- hexagonal Al₃Hf₅ [P6₃/mcm]: rev-vdW-DF2 (remark: has imaginary modes) maximum phonon frequency without non-analytical term correction (NAC) 347 cm⁻¹, E_ZPE 0.030 eV per atom, vibrational contribution to the molar entropy at 298 K, per mole of formula units 298.5 J/(mol K)
- tolbachite (Cl₂Cu): rev-vdW-DF2 (remark: open d shells are described poorly without a U) maximum phonon frequency without non-analytical term correction (NAC) 306 cm⁻¹, E_ZPE 0.030 eV per atom, vibrational contribution to the molar entropy at 298 K, per mole of formula units 109.8 J/(mol K)
- PtI4 [Pbca]: rev-vdW-DF2 maximum phonon frequency without non-analytical term correction (NAC) 177 cm⁻¹, E_ZPE 0.017 eV per atom, vibrational contribution to the molar entropy at 298 K, per mole of formula units 244.6 J/(mol K)
- orthorhombic Ir₃Si₄ [Pnma]: rev-vdW-DF2 maximum phonon frequency without non-analytical term correction (NAC) 482 cm⁻¹, E_ZPE 0.046 eV per atom, vibrational contribution to the molar entropy at 298 K, per mole of formula units 184.2 J/(mol K)
- trigonal OTi₃ [P-31c]: rev-vdW-DF2 maximum phonon frequency without non-analytical term correction (NAC) 487 cm⁻¹, E_ZPE 0.054 eV per atom, vibrational contribution to the molar entropy at 298 K, per mole of formula units 84.1 J/(mol K)
- cubic NbO [Pm-3m]: rev-vdW-DF2 (remark: has imaginary modes) maximum phonon frequency without non-analytical term correction (NAC) 601 cm⁻¹, E_ZPE 0.057 eV per atom, vibrational contribution to the molar entropy at 298 K, per mole of formula units 44.9 J/(mol K)
- sigma-Ta2Al [P42/mnm]: rev-vdW-DF2 maximum phonon frequency without non-analytical term correction (NAC) 387 cm⁻¹, E_ZPE 0.034 eV per atom, vibrational contribution to the molar entropy at 298 K, per mole of formula units 97.6 J/(mol K)
- monoclinic AlBr₃ [P2₁/c]: rev-vdW-DF2 maximum phonon frequency without non-analytical term correction (NAC) 476 cm⁻¹, E_ZPE 0.028 eV per atom, vibrational contribution to the molar entropy at 298 K, per mole of formula units 179.5 J/(mol K)
- tetragonal Pt₂Si: rev-vdW-DF2 maximum phonon frequency without non-analytical term correction (NAC) 396 cm⁻¹, E_ZPE 0.034 eV per atom, vibrational contribution to the molar entropy at 298 K, per mole of formula units 101.9 J/(mol K)
- hexagonal I₃Mo [P6₃/mcm]: rev-vdW-DF2 (remark: has imaginary modes; open d shells are described poorly without a U) maximum phonon frequency without non-analytical term correction (NAC) 196 cm⁻¹, E_ZPE 0.019 eV per atom, vibrational contribution to the molar entropy at 298 K, per mole of formula units 189.2 J/(mol K)
- triclinic WO3 [P-1]: rev-vdW-DF2 (remark: has imaginary modes) maximum phonon frequency without non-analytical term correction (NAC) 1052 cm⁻¹, E_ZPE 0.072 eV per atom, vibrational contribution to the molar entropy at 298 K, per mole of formula units 78.6 J/(mol K)
- β-brass (CuZn) [Pm-3m]: rev-vdW-DF2 (remark: has imaginary modes) maximum phonon frequency without non-analytical term correction (NAC) 222 cm⁻¹, E_ZPE 0.026 eV per atom, vibrational contribution to the molar entropy at 298 K, per mole of formula units 76.6 J/(mol K)